## In4Sb3Se [I-42m]
r2SCAN+rVV10 results
computed bandgap: 0.00 eV

## BaMn2(PO4)2 [R-3]
Boltzmann equation in r2SCAN+U results
wave-like tunneling fraction of the lattice thermal conductivity at 300 K from the Boltzmann transport equation with r2SCAN+U: 12.65 %
mean relative phonon linewidth at 300 K (BTE, r2SCAN+U): 2.73 %